crystal & space group & case & functional & result & experiment \\
\hline
NaCl-type BrNa & - & - & r2SCAN & magnetic moment 0.0 Bohr magnetons per atom & - \\
monoclinic CrHfO$_5$Sc & Cc, no. 9 & - & PBE & formation enthalpy -3.0 eV atom⁻¹ & - \\
rhombohedral B$_3$C$_3$Y & R-3c, no. 167 & - & r2SCAN & magnetic moment 0.0 Bohr magnetons per atom & - \\
tetragonal MnPt$_2$Si & I4/mmm, no. 139 & - & r2SCAN & average volume per atom 14 Å³ per atom & - \\
triclinic AgF$_6$Tl & P-1, no. 2 & element: F, site: F1 & BSE on r²SCAN & BSE depth of the lowest-energy F K-edge XAS peak below the CBM 3.1 eV; X-ray linear dichroism (XLD) at the fluorine K edge 4.88 Mb & - \\
hexagonal CaNi$_3$Pt$_2$ & P6/mmm, no. 191 & - & r2SCAN & maximum local magnetic moment 0.76 Bohr magnetons; magnetisation μ$_{0M}$ 0.30 T; modulus of the electron spin polarization P(E$_F$) 58 %; ferromagnetic stabilization energy relative to the lowest competing magnetic order 18.5 meV per magnetic atom & - \\
orthorhombic Co$_3$Cr$_2$Li$_3$O$_8$ & F222, no. 22 & - & r²SCAN+U & magnetic moment 0.0 Bohr magnetons per atom & - \\
Ti2Nb3Re2Cu & P4/mmm & - & r2SCAN & bulk modulus 199 GPa & - \\
NaCr2H6 & Fm-3m & - & r2SCAN & magnetic moment 0.0 Bohr magnetons per atom & - \\
hexagonal B$_4$GdTa & P6/mmm, no. 191 & - & r2SCAN & ρ 10.09 g cm⁻³; atomization energy per atom 6.87 eV atom⁻¹; total density of states (TDOS) at E$_F$ 0.13 per eV per atom & - \\
cubic CSc$_3$Si & Pm-3m, no. 221 & - & PBE & formation enthalpy -0.7 eV atom⁻¹ & - \\
rhombohedral PbPd$_2$Sn$_3$ & R3m, no. 160 & - & r2SCAN & ρ 9.15 g cm⁻³; energy relative to competing phases 40 meV atom⁻¹; atomization energy per atom 3.76 eV atom⁻¹; total density of states (TDOS) at E$_F$ 0.38 per eV per atom & - \\
MgOsSi & Pnma & - & r2SCAN & ρ 8.69 g cm⁻³; energy relative to competing phases -92 meV atom⁻¹; atomization energy per atom 5.21 eV atom⁻¹; total density of states (TDOS) at E$_F$ 0.36 per eV per atom & - \\
Hf3Zr2SnSb3 & Cmcm & - & r2SCAN & magnetic moment 0.0 Bohr magnetons per atom & - \\
trigonal CaMnNi$_2$P$_2$ & P-3m1, no. 164 & - & r2SCAN & maximum local magnetic moment 3.65 Bohr magnetons; magnetisation μ$_{0M}$ 0.51 T; modulus of the electron spin polarization P(E$_F$) 19 %; ferromagnetic stabilization energy relative to the lowest competing magnetic order 8 meV per magnetic atom & - \\
GaAl4As5 & P21 & - & r²SCAN+rVV10 & magnetic moment 0.0 Bohr magnetons per atom & - \\
tetragonal Ag$_2$NaS$_4$Ta & I-42m, no. 121 & - & r²SCAN+rVV10 & ρ 4.71 g cm⁻³; energy relative to competing phases 25 meV atom⁻¹; atomization energy per atom 4.30 eV atom⁻¹ & - \\
Rh12As7 & P-6 & - & PBE & ρ 10.38 g cm⁻³; energy relative to competing phases 66 meV atom⁻¹; atomization energy per atom 5.10 eV atom⁻¹; total density of states (TDOS) at E$_F$ 0.65 per eV per atom & - \\
CsCuTiSe3 & Cmcm & - & r²SCAN+rVV10 & average volume per atom 25 Å³ per atom & - \\
triclinic Cr$_2$FeO$_7$ & P1, no. 1 & - & r²SCAN+U & formation enthalpy -1.6 eV atom⁻¹ & - \\
rhombohedral Li$_3$Tl$_2$ & R-3m, no. 166 & - & r2SCAN & average volume per atom 20 Å³ per atom & - \\
H2SeO3 & P-1 & - & r²SCAN+D4 & ρ 3.18 g cm⁻³; energy relative to competing phases 11 meV atom⁻¹ & H2SeO3 (P212121): density 3 g/cm³ (288 K) \\
hexagonal NaPSr & P-62m, no. 189 & - & r2SCAN & rigidity modulus 32 GPa; Young's modulus 75 GPa & - \\
tetragonal GaIrMn & I-4m2, no. 119 & - & r2SCAN & average volume per atom 17 Å³ per atom & - \\